clean molybdenum (110) surface, reaction CF3C2H4SH → C3H4F3S* + H* (by S-H scission), at a gas pressure of 10 Pa, in a 1.12 nm² simulation cell by transition-state theory on optB88-vdW//r2SCAN+rVV10 (remark: r2SCAN+rVV10 missed its lab check on sticking probabilities) → Arrhenius activation energy for reaction from the adsorbed state (250 °C) 0.19 eV, log10 k_fwd (k_fwd in s⁻¹, adsorbed reactant) at 250 °C 10.7, log10 of the rate constant of the reverse reaction in s⁻¹ at 250 °C -4.4, base-10 logarithm of the reactive sticking coefficient, 250 °C 0.0